DFT-LDA run on AlSb (F-43m), (110) surface, 11.0 Å film finished: electron affinity = 4.50 eV [measured: electron affinity = 3.65 eV (single crystal, (110) face, photoelectric threshold minus gap)]
DFT (PBE) run on tetragonal NaMnP (P4/nmm, No. 129), (100) surface, film thickness 9.3 Å finished: net spin moment = 0.62 μ_B/atom
PBE+D3(BJ) run on 2H-tin(IV) sulfide, two-dimensional (2D) nanosheet, 1 ML finished: cleavage energy = 0.32 J m-2
r2SCAN meta-GGA run on cubic Li2MgSi (P-43m, No. 215), neutral point defect V_Mg (next to 8 Li, 2 Mg and 4 Si), 32 atoms per supercell, pure elements as reference (remark: doubtful: it includes the strain energy of another functional's geometry) finished: defect formation energy = 0.56 eV